DFT results

## monoclinic Ag$_{2}$Te, under biaxial strain of +1.5% in the (001) plane
DFT (PBE) results
strain energy per atom: 2.184 meV/atom
mean in-plane normal stress in the tension-positive convention: 0.997 GPa

## TaWNi6 (P-6m2), -2.4% biaxial strain in the (0001) plane
r2SCAN meta-GGA results
remark: doubtful
strain energy per atom: 23.92 meV/atom

## Ga2TeSe (P3m1), -0.8% uniaxial strain along [11-20]
PBE+D3(BJ) results
strain energy per atom: 0.453 meV/atom
σ (uniaxial, tension positive): -0.596 GPa

## Ga2AlN3 (P3m1), +1% biaxial strain in the (0001) plane
PET-OMat-S+D3(BJ) (machine-learned potential) results
strain energy per atom: 2.993 meV/atom
mean in-plane normal stress in the tension-positive convention: 4.161 GPa

## HfTiZr2O8 (P-42m), +3% uniaxial strain along [001], other dimensions held
DFT (PBE) results
strain energy per atom: 9.030 meV/atom
σ (uniaxial, tension positive): 8.132 GPa

## Cs4BaBr6 (R-3c), +1.2% uniaxial strain along [11-20]
PET-MAD-S 1.6 (machine-learned potential) results
strain energy per atom: 0.172 meV/atom
σ (uniaxial, tension positive): 0.105 GPa

## B27 TiSi, -2% [100] uniaxial strain
MACE-MPA-0 (machine-learned potential) results
strain energy per atom: 2.537 meV/atom
σ (uniaxial, tension positive): -2.796 GPa

## BeZnSnGeP4 (I-4), applied [001]–[110] shear of +0.75%
SevenNet-0+D3(BJ) (machine-learned potential) results
strain energy per atom: 0.114 meV/atom
shear stress: 0.255 GPa

## W$_{3}$GeSi$_{5}$ (Fmm2, no. 42), -1% [001] uniaxial strain
WC results
strain energy per atom: 1.909 meV/atom
σ (uniaxial, tension positive): -4.981 GPa

## Ca$_{2}$AsCl (P3m1, no. 156), +3% biaxial strain in (0001), no Poisson relaxation
DFT (PBEsol) results
strain energy per atom: 12.26 meV/atom
mean in-plane normal stress in the tension-positive convention: 2.231 GPa

## SnZnS$_{2}$ (Pm, no. 6), under biaxial strain of -1.5% in the (010) plane
rev-vdW-DF2 results
strain energy per atom: 1.975 meV/atom
mean in-plane normal stress in the tension-positive convention: -0.768 GPa

## Ga$_{3}$AlO$_{6}$ (Cm, no. 8), -1.6% [010] uniaxial strain
GFN1-xTB (tight binding) results
strain energy per atom: 1.610 meV/atom
σ (uniaxial, tension positive): -2.959 GPa

## Ba$_{2}$ZrTiO$_{6}$ (P4mm, no. 99), under biaxial strain of +1.5% in the (001) plane
rigid-ion Morse (force field) results
remark: doubtful
strain energy per atom: 6.143 meV/atom
mean in-plane normal stress in the tension-positive convention: 4.620 GPa

## Ni$_{2}$InSn (Fm$\bar{3}$m, no. 225), under biaxial strain of -1% in the (001) plane
PET-OMat-S (machine-learned potential) results
strain energy per atom: 0.841 meV/atom
mean in-plane normal stress in the tension-positive convention: -0.865 GPa

## Pb5SnS4Se2 (P1), +0.5% biaxial strain in the (001) plane
DFT (PBEsol) results
strain energy per atom: 0.593 meV/atom
mean in-plane normal stress in the tension-positive convention: 0.715 GPa

## LiFe$_{6}$Ge$_{3}$Si (R3m, no. 160), -3.6% [0001] uniaxial strain
MACE-MPA-0 (machine-learned potential) results
strain energy per atom: 10.40 meV/atom
σ (uniaxial, tension positive): -7.704 GPa